DFT results

compound	symmetry	theory	computed smallest valence-to-conduction band separation at the same k-point [eV]	computed electronic band gap E_g with SOC included [eV]	computed direct band gap with SOC [eV]
tetragonal Ca1 Cl4 Fr2	I4/mmm	HSE06 hybrid DFT	6.23	6.08	6.12